Calculated properties

According to HSE06, the Mg_Si-Li_i associate in quartz (SiO2) (P3_221) (net spin 1 μB at charge +2 and 2 μB at charge +1, in a metastable form at charge +1) (remark: it has rearranged away from the named sites; the same atoms are lower as another defect) has a trap level Et − Ev (2+/+) of 0.86 eV and a trap depth Ec − Et (2+/+) of 6.96 eV. According to HSE06, Cu_Ge in hexagonal GeO2 (remark: less sure for a partly filled d or f shell; the host's gap may be too narrow; not converged with the cell's size; this method missed its lab check) has a trap level Et − Ev (-/2-) of 3.99 eV and a trap depth Ec − Et (-/2-) of 1.60 eV. According to r2SCAN, the W_Hf-H_i associate in ordered Hf0.5Zr0.5O2 (Pc) (net spin 1 μB at charge 0 and 2 μB at charge -1, in a metastable form at charge 0) (remark: this method missed its lab check) has a trap level Et − Ev (0/-) of 3.23 eV and a trap depth Ec − Et (0/-) of 1.24 eV. According to HSE06, C_O in MgO (net spin 1 μB at charge +5 and 0 μB at charge +4) (remark: it has rearranged away from the named sites; one charge is never the lowest (negative U); an unsure charge correction) has a trap level Et − Ev (5+/4+) of 0.04 eV and a trap depth Ec − Et (5+/4+) of 6.50 eV. At the DD-r²SCAN level, the La_Hf-V_O associate in hafnon (HfSiO4) (in its lowest form at each charge) (remark: not checked against measurements) shows a trap level Et − Ev (-/2-) of 7.45 eV, a dε(-1/-2)/dP, referenced to the VBM of 12 meV/GPa and a ∂(E_CBM − ε(-1/-2))/∂P of 13 meV/GPa. According to G0W0@r²SCAN + r²SCAN relaxation energies, Ce_Dy in cubic Dy2O3 (on the 8a site with 6 O neighbours at a mean 2.28 Å) (remark: less sure for a partly filled d or f shell; the host's gap may be too narrow; not converged with the cell's size; not checked against measurements) has a trap level Et − Ev (+/0) of 3.25 eV. According to DD-RSH-CAM, Pd_i in InN (remark: an unsure finite-size correction; a lower state may be missing; less sure for a partly filled d or f shell; this method missed its lab check) has a trap level Et − Ev (2+/+) of 0.55 eV and a trap depth Ec − Et (2+/+) of 0.13 eV. At the HSE06 level, the adjacent Nb_W–F_S complex in free-standing monolayer 2H-WS2 (remark: such values missed their lab check) shows a trap level Et − Ev (0/-) of 2.16 eV, a trap depth Ec − Et (0/-) of 0.20 eV and a defect level ε(0/-1) with respect to the vacuum level of -3.95 eV. At the r²SCAN with HSE06 band edges level, Au_i in WO3 (P2_1/c) (remark: a lower state may be missing; spin-orbit coupling matters here, and is left out; less sure for a partly filled d or f shell; the host's gap is unsure) shows a trap level Et − Ev (4+/3+) of 0.71 eV and a trap depth Ec − Et (4+/3+) of 2.39 eV. According to r²SCAN with HSE06 band edges, Fe_Zn in ordered Mg0.25Zn0.75Se (P-43m) (an ordered alloy) (remark: less sure for a partly filled d or f shell; the host's gap may be too narrow; this method missed its lab check) has a trap level Et − Ev (+/0) of 0.89 eV and a trap depth Ec − Et (+/0) of 1.75 eV. At the r²SCAN with HSE06 band edges level, Fe_Al in Al7BN8 (Cm) (an ordered alloy, on the 4b site with 4 N neighbours at a mean 1.90 Å) (remark: less sure for a partly filled d or f shell; an unsure finite-size correction; the host's gap may be too narrow; this method missed its lab check) shows a trap level Et − Ev (3+/2+) of 0.52 eV and a trap depth Ec − Et (3+/2+) of 4.56 eV. At the HSEsol level, the F_O-Lu_Hf associate in monoclinic HfO2 (in its lowest form at each charge) (remark: one charge would lose its carrier to a band; not checked against measurements) shows a trap level Et − Ev (0/-) of 5.66 eV, a dε(0/-1)/dP, referenced to the VBM of 25 meV/GPa and a ∂(E_CBM − ε(0/-1))/∂P of -14 meV/GPa. According to r2SCAN, the N_O-V_O associate in α-Al2O3 (R-3c) (net spin 1 μB at charge +2 and 0 μB at charge +1, in a metastable form at charge +1) (remark: this method missed its lab check) has a trap level Et − Ev (2+/+) of 1.28 eV and a trap depth Ec − Et (2+/+) of 5.87 eV. According to r²SCAN+rVV10 + SOC, Sb substitutional at the S site of freestanding single-layer 1T-PtS2 (remark: such values missed their lab check) has a trap level Et − Ev (+/0) of 0.04 eV, a trap depth Ec − Et (+/0) of 1.97 eV, a defect level ε(+1/0) with respect to the vacuum level of -6.55 eV, a trap level Et − Ev (0/-) of 1.03 eV, a trap depth Ec − Et (0/-) of 0.99 eV and a defect level ε(0/-1) with respect to the vacuum level of -5.57 eV. According to HSE06, Pd_Li in ferroelectric LiTaO3 (remark: less sure for a partly filled d or f shell; a charge may not be stable; the host's gap is unsure) has a trap level Et − Ev (3+/2+) of 2.29 eV, a trap depth Ec − Et (3+/2+) of 3.14 eV, a trap level Et − Ev (2+/+) of 2.34 eV and a trap depth Ec − Et (2+/+) of 3.08 eV. At the dielectric-dependent range-separated hybrid r²SCAN level, interstitial Fe inside the layer of free-standing monolayer InSe (remark: the same atoms are lower as another defect; its charges may be different centres; such values missed their lab check) shows a trap level Et − Ev (+/0) of 2.07 eV, a trap depth Ec − Et (+/0) of 1.11 eV, a defect level ε(+1/0) with respect to the vacuum level of -4.87 eV, a trap level Et − Ev (0/-) of 3.00 eV, a trap depth Ec − Et (0/-) of 0.18 eV and a defect level ε(0/-1) with respect to the vacuum level of -3.95 eV.